[r2SCAN meta-GGA] Hf2TiAl3 in P6_3/mmc, hexagonal: resistivity times mean free path along worst axis = 32.7 ×10⁻¹⁶ Ω m², spin polarisation of current = 34 %
[r2SCAN meta-GGA] Ba5Mg in P4/mmm: resistivity times mean free path along worst axis = 73.5 ×10⁻¹⁶ Ω m², spin polarisation of current = 6 %
[r2SCAN meta-GGA] Y3MgRh8 in R3m: resistivity times mean free path along worst axis = 16.7 ×10⁻¹⁶ Ω m²
[r2SCAN meta-GGA] ordered Mg0.5Zn2.5Pd in Pbam, orthorhombic: resistivity times mean free path along worst axis = 9.94 ×10⁻¹⁶ Ω m²
[r2SCAN meta-GGA] MgPdP in P2_1/m, monoclinic: resistivity times mean free path along worst axis = 33.9 ×10⁻¹⁶ Ω m²
[r2SCAN meta-GGA] Pd2CuSn in P4/mmm: resistivity times mean free path along worst axis = 13.0 ×10⁻¹⁶ Ω m²
[r2SCAN meta-GGA] Nb3V3B4 in Amm2, orthorhombic: resistivity times mean free path along worst axis = 17.1 ×10⁻¹⁶ Ω m²
[r2SCAN meta-GGA] Sc2IrPt3Si4 in P-4m2, tetragonal: resistivity times mean free path along worst axis = 15.3 ×10⁻¹⁶ Ω m²
[r2SCAN meta-GGA] Ca2Pd2Cd in Immm, orthorhombic: resistivity times mean free path along worst axis = 18.9 ×10⁻¹⁶ Ω m²
[r2SCAN meta-GGA] Mn4AlSiC2 in P-6m2: resistivity times mean free path along worst axis = 30.2 ×10⁻¹⁶ Ω m²
[r2SCAN meta-GGA] LaMg4Rh in Pmma, orthorhombic: resistivity times mean free path along worst axis = 31.5 ×10⁻¹⁶ Ω m²
[r2SCAN meta-GGA] Sr2MgPt2In3 in Cm: resistivity times mean free path along worst axis = 30.9 ×10⁻¹⁶ Ω m²
[r2SCAN meta-GGA] PdAg14Au in Amm2, orthorhombic: resistivity times mean free path along worst axis = 12.6 ×10⁻¹⁶ Ω m²
[r2SCAN meta-GGA] Y2Cu3Ga6 in P-62m, hexagonal: resistivity times mean free path along worst axis = 25.3 ×10⁻¹⁶ Ω m²
[r2SCAN+rVV10] Ce5Sb3 in P63/mcm: resistivity times mean free path along worst axis = 64.7 ×10⁻¹⁶ Ω m², spin polarisation of current = 15 %
[r2SCAN meta-GGA] YZr5 in Cm, monoclinic: resistivity times mean free path along worst axis = 24.0 ×10⁻¹⁶ Ω m²
[r2SCAN meta-GGA] La2RhAl3 in P6_3/mmc, hexagonal: resistivity times mean free path along worst axis = 23.3 ×10⁻¹⁶ Ω m²
[r2SCAN meta-GGA] Ba2Ca2Ga3 in C2/m, monoclinic: resistivity times mean free path along worst axis = 55.1 ×10⁻¹⁶ Ω m², spin polarisation of current = -1 %
[r2SCAN meta-GGA] Mn2NiZn9 in P-1, triclinic: resistivity times mean free path along worst axis = 19.7 ×10⁻¹⁶ Ω m²
[r2SCAN meta-GGA] AgPdV2S4 in P-3m1, trigonal: resistivity times mean free path along worst axis = 159 ×10⁻¹⁶ Ω m²
[r2SCAN meta-GGA] Ag2Au4Ga in Cmmm, orthorhombic: resistivity times mean free path along worst axis = 19.8 ×10⁻¹⁶ Ω m²
[r2SCAN meta-GGA] Y3CuAl3 in C2/m, monoclinic: resistivity times mean free path along worst axis = 42.0 ×10⁻¹⁶ Ω m², spin polarisation of current = 10 %
[r2SCAN meta-GGA] Sc2Rh3In in P-3m1, trigonal: resistivity times mean free path along worst axis = 50.1 ×10⁻¹⁶ Ω m²
[r2SCAN meta-GGA] Zr3C2N in C2/c: resistivity times mean free path along worst axis = 16.4 ×10⁻¹⁶ Ω m²
[r2SCAN meta-GGA] Sc2Ni4P3 in P-62m, hexagonal: resistivity times mean free path along worst axis = 111 ×10⁻¹⁶ Ω m²
[r2SCAN meta-GGA] Y7Au2Te2 in Imm2, orthorhombic: resistivity times mean free path along worst axis = 90.5 ×10⁻¹⁶ Ω m², spin polarisation of current = 12 %
[r2SCAN meta-GGA] Ca8Pt2Au in Cm, monoclinic: resistivity times mean free path along worst axis = 31.0 ×10⁻¹⁶ Ω m²
[r2SCAN meta-GGA] LaY5Au4 in P4/mmm, tetragonal: resistivity times mean free path along worst axis = 27.1 ×10⁻¹⁶ Ω m²
[r2SCAN meta-GGA] CoNiIr2 in I-4m2: resistivity times mean free path along worst axis = 14.7 ×10⁻¹⁶ Ω m²
[r2SCAN meta-GGA] SrLaRh2N2 in P-4m2, tetragonal: resistivity times mean free path along worst axis = 273 ×10⁻¹⁶ Ω m²
[r2SCAN meta-GGA] GdSi in Pnma: resistivity times mean free path along worst axis = 76.3 ×10⁻¹⁶ Ω m²
[r2SCAN meta-GGA] Sr2Au7Sb in P-4m2: resistivity times mean free path along worst axis = 35.6 ×10⁻¹⁶ Ω m²